Simulation summary

Ba3Mg6Pt3Ag2Au (space group #42) (+3% (010) biaxial strain) was studied in OFR2 (remark: doubtful: the average over energy may be far from the value at the Fermi level itself, and can even change the other way), where its density of states within about 0.4 eV of the Fermi energy equals 0.441 states/eV per atom.
Within r2SCAN, ζ-dimanganese nitride is found to have a density of states within about 0.4 eV of the Fermi energy of 0.465 states/eV per atom, a spin polarization near the Fermi level of -3.70 % and a largest local magnetic moment (spin contribution) of 2.532 μ_B. When it is measured, the ordered moment is 1.6 μB (orthorhombic, for Mn, 120 K).
Within r2SCAN, barium silver copper fluoride (BaAg2CuF8) (space group #82) (at 10 GPa) is found to have a density of states within about 0.4 eV of the Fermi energy of 0.247 states/eV per atom, a spin polarization near the Fermi level of 18.88 % and a largest local magnetic moment (spin contribution) of 0.704 μ_B.
W2Ti2S3Te5 (space group P3m1) was studied in OFR2, where its density of states within about 0.4 eV of the Fermi energy equals 0.403 states/eV per atom.
nickel oxide (Ni5O8) (space group #216) was studied in PBEsol+SOC, where its density of states within about 0.4 eV of the Fermi energy equals 0.456 states/eV per atom, its largest local magnetic moment (spin contribution) equals 1.025 μ_B and its maximum on-site orbital magnetic moment (absolute value) equals 0.091 μ_B.
In2GaAs3 (space group C2/m) (-1% biaxial strain in the (001) plane) was studied in TASK, where its density of states within about 0.4 eV of the Fermi energy equals 0.258 states/eV per atom.
hafnium zirconium phosphide (HfZr3P4) (space group #164) (under +2.25% shear between [11-20] and [1-100]) was studied in PBEsol, where its density of states within about 0.4 eV of the Fermi energy equals 0.289 states/eV per atom, its elastic strain energy equals 1.777 meV per atom and its shearing stress equals 1.407 GPa.
Within SCAN, CuPt-ordered In2AsSb (space group #160) is found to have a density of states within about 0.4 eV of the Fermi energy of 0.058 states/eV per atom.
Within PBEsol, CaPd4O8 (space group R-3m) (-3% biaxial strain in the (0001) plane) (remark: doubtful: the average over energy may be far from the value at the Fermi level itself, and can even change the other way) is found to have a density of states within about 0.4 eV of the Fermi energy of 0.797 states/eV per atom.
Within MVS, intermetallic RuMn (space group #123) is found to have a density of states within about 0.4 eV of the Fermi energy of 1.209 states/eV per atom and a largest local magnetic moment (spin contribution) of 3.131 μ_B.
Li2RuO3 (space group Immm) was studied in SOGGA11, where its density of states within about 0.4 eV of the Fermi energy equals 0.516 states/eV per atom, its spin polarization near the Fermi level equals -7.78 % and its largest local magnetic moment (spin contribution) equals 0.757 μ_B.
Zr4S2Se5Te (space group P3m1) (-1.5% biaxial strain in the (0001) plane) was studied in SOGGA, where its density of states within about 0.4 eV of the Fermi energy equals 0.210 states/eV per atom.
Within LDA, intermetallic Sc2Pd9Ga (space group #123) is found to have a density of states within about 0.4 eV of the Fermi energy of 0.657 states/eV per atom.
vanadium titanium carbide (VTi5C6) (space group #12) (-0.75% (100) biaxial strain) was studied in r2SCAN, where its density of states within about 0.4 eV of the Fermi energy equals 0.236 states/eV per atom, its elastic strain energy equals 2.275 meV per atom and its average in-plane stress (σxx + σyy)/2 (tensile > 0) equals -4.678 GPa.
Hf4Se7Te (space group P3m1) was studied in optB88-vdW, where its density of states within about 0.4 eV of the Fermi energy equals 0.166 states/eV per atom.
Within mBEEF, niobium boride (Nb5B6) (space group #65) (+1% [010] uniaxial strain) is found to have a density of states within about 0.4 eV of the Fermi energy of 0.284 states/eV per atom.